Compound & Case & Method & Remark & Minimum segregation energy over all sites, relative to an interstitial site in bulk Si (negative if bound) [eV] \\
\hline
interstitial As at the Σ13 (510)[001] symmetric tilt grain boundary in diamond-cubic Si & charge 0, one solute atom per 1.51 nm² & DD-PBE0 & not checked against measurements & -2.10 \\